Calculated properties

At the r²SCAN level, amorphous InGaZnO4 containing an H_i defect (-1 charge, hydroxyl H on an O linked to Zn at 1.99, 2.00 Å and In at 2.32 Å, next O at 2.23 Å from H) (remark: a learned potential made the glass; this method's wavenumbers just missed their lab check) shows a harmonic O-H stretching frequency of 3636 cm⁻¹, an O–H bond distance of 0.972 Å and a QB(H) of 0.58 e. According to r²SCAN, interstitial H in amorphous In-Ga-Zn oxide (In:Ga:Zn = 2:2:1) (charge +1, as a hydroxyl whose O is bonded to Ga at 1.86 Å, Ga at 1.92 Å, with the next O 1.67 Å from H) (remark: a learned potential made the glass; this method's wavenumbers just missed their lab check) has a harmonic O-H stretching frequency of 3070 cm⁻¹, an O–H bond distance of 0.996 Å and a QB(H) of 0.62 e. According to r²SCAN, interstitial H in amorphous In-Ga-Zn oxide (In:Ga:Zn = 2:3:1) (charge -1, as a hydroxyl whose O is bonded to Ga at 1.87 Å, In at 2.26 Å, In at 2.45 Å, with the next O 1.5 Å from H) (remark: a learned potential made the glass; this method's wavenumbers just missed their lab check) has a harmonic O-H stretching frequency of 2448 cm⁻¹, an O–H bond distance of 1.032 Å and a QB(H) of 0.63 e. According to r²SCAN, interstitial hydrogen in amorphous indium gallium zinc oxide (In:Ga:Zn = 1:4:1) (q = +1, hydroxyl with O–Ga = 1.94 Å and O–In = 2.09 Å, next O at 1.62 Å from H) (remark: a learned potential made the glass; this method's wavenumbers just missed their lab check) has a harmonic O-H stretching frequency of 3231 cm⁻¹, an O–H bond distance of 0.987 Å and a QB(H) of 0.62 e. According to r²SCAN, interstitial H in amorphous In-Ga-Zn oxide (In:Ga:Zn = 3:2:1) (charge +1, as a hydroxyl whose O is bonded to Ga at 1.90 Å, Zn at 2.00 Å, with the next O 1.67 Å from H) (remark: a learned potential made the glass; this method's wavenumbers just missed their lab check) has a harmonic O-H stretching frequency of 3024 cm⁻¹, an O–H bond distance of 1.000 Å and a QB(H) of 0.62 e. According to r²SCAN, interstitial H in amorphous In-Sn-Zn oxide (In:Sn:Zn = 3:1:2) (charge +1, as a hydroxyl whose O is bonded to Sn at 2.10 Å, In at 2.26 Å, In at 2.60 Å, with the next O 2.22 Å from H) (remark: a learned potential made the glass; this method's wavenumbers just missed their lab check) has a harmonic O-H stretching frequency of 3581 cm⁻¹, an O–H bond distance of 0.976 Å and a QB(H) of 0.60 e. According to r²SCAN, interstitial H in amorphous In2O3 (charge -1, as a hydroxyl whose O is bonded to In at 2.11 Å, In at 2.24 Å, In at 2.40 Å, with the next O 1.58 Å from H) (remark: a learned potential made the glass; this method's wavenumbers just missed their lab check) has a harmonic O-H stretching frequency of 2597 cm⁻¹, an O–H bond distance of 1.022 Å and a QB(H) of 0.61 e. According to r²SCAN, hydrogen interstitial defect in a-Ga-Zn-O, Ga/Zn = 2/1 (charge state -1, H forms a hydroxyl on an O with two Ga neighbours (2.00, 2.03 Å), nearest other O 2.35 Å from H) (remark: a learned potential made the glass; this method's wavenumbers just missed their lab check) has a harmonic O-H stretching frequency of 3724 cm⁻¹, an O–H bond distance of 0.967 Å and a QB(H) of 0.57 e. According to r²SCAN, interstitial hydrogen in amorphous indium gallium zinc oxide (In:Ga:Zn = 4:1:1) (in charge state -1, bonded as H–O(In)3 with O–In distances 2.25, 2.36, 2.37 Å, next O 1.79 Å from H) (remark: a learned potential made the glass; this method's wavenumbers just missed their lab check) has a harmonic O-H stretching frequency of 3088 cm⁻¹, an O–H bond distance of 0.999 Å and a QB(H) of 0.61 e. According to r²SCAN, interstitial hydrogen in amorphous indium gallium tin oxide (In:Ga:Sn = 4:1:1) (q = +1, hydroxyl with O–Sn = 2.08 Å and O–In = 2.23 Å, next O at 2.3 Å from H) (remark: a learned potential made the glass; this method's wavenumbers just missed their lab check) has a harmonic O-H stretching frequency of 3623 cm⁻¹, an O–H bond distance of 0.974 Å and a QB(H) of 0.60 e. At the r²SCAN level, interstitial H in amorphous In-Ga-Zn oxide (In:Ga:Zn = 1:3:2) (charge +1, as a hydroxyl whose O is bonded to Ga at 1.93 Å, In at 2.29 Å, with the next O 1.71 Å from H) (remark: a learned potential made the glass; this method's wavenumbers just missed their lab check) shows a harmonic O-H stretching frequency of 3116 cm⁻¹, an O–H bond distance of 0.998 Å and a QB(H) of 0.63 e. At the r²SCAN level, interstitial hydrogen in amorphous indium tin zinc oxide (In:Sn:Zn = 1:1:1) (-1 charge, hydroxyl H on an O linked to Zn at 1.93, 2.05 Å and In at 2.42 Å, next O at 1.49 Å from H) (remark: a learned potential made the glass; this method's wavenumbers just missed their lab check) shows a harmonic O-H stretching frequency of 2793 cm⁻¹, an O–H bond distance of 1.008 Å and a QB(H) of 0.60 e. At the r²SCAN level, hydrogen interstitial defect in a-In-Zn-O, In/Zn = 1/1 (charge state -1, H forms a hydroxyl on an O with two Zn neighbours (2.05, 2.05 Å), nearest other O 1.84 Å from H) (remark: a learned potential made the glass; this method's wavenumbers just missed their lab check) shows a harmonic O-H stretching frequency of 3499 cm⁻¹, an O–H bond distance of 0.974 Å and a QB(H) of 0.57 e. According to r²SCAN, hydrogen interstitial defect in a-In-Zn-O, In/Zn = 5/1 (charge: -1, species: hydroxyl, metal neighbors of O: Zn 2.01 Å, In 2.08 Å, Zn 2.30 Å, H to next O: 1.56 Å) (remark: a learned potential made the glass; this method's wavenumbers just missed their lab check) has a harmonic O-H stretching frequency of 2926 cm⁻¹, an O–H bond distance of 1.000 Å and a QB(H) of 0.62 e. According to r²SCAN, interstitial hydrogen in amorphous indium gallium zinc oxide (In:Ga:Zn = 1:2:1) (q = -1, hydroxyl with O–Ga = 1.87 Å and O–In = 2.25 Å, next O at 1.7 Å from H) (remark: a learned potential made the glass; this method's wavenumbers just missed their lab check) has a harmonic O-H stretching frequency of 3039 cm⁻¹, an O–H bond distance of 1.000 Å and a QB(H) of 0.61 e.